DFT results

| crystal | system | functional | remark | longest C-P bond length within the adsorbate [Å] |
|---|---|---|---|---|
| Cu(P(CH3)3)(acac) adsorbed on Al-terminated θ-CuAl2(001) precovered with 2.7 CH3CH(CH2)CH3 per nm² | 1.83 nm² cell, acac: acetylacetonate | rev-vdW-DF2 | the surface itself rearranges; a bond is so stretched that an adsorbate may be little more than its pieces; the layer rearranges into a higher form than its reference, and a lower one may exist; an adsorbed state may be short-lived; it may split as it lands; the search may have missed a lower arrangement of the layer | 1.84 |